{"formula": "tetragonal SrTiO₃", "sg": "I4/mcm", "case": "Al replacing Ti (AlTi), charge 0, spin 1/2, about C1 symmetry, nucleus: Sr with 12 O at 2.65 to 2.86 Å, 2.79 Å from the atom with the most spin, mean of 2 alike", "xc": "PBEsol on HSE06 geometries", "remark": "this charge is never the stable one; some of the distortion may be the host's own; the isotropic part lacks core polarization", "isotropic ⁸⁷Sr hyperfine coupling a [MHz]": 2.17, "axial ⁸⁷Sr hyperfine coupling b (A∥ = a + 2b) [MHz]": -0.11}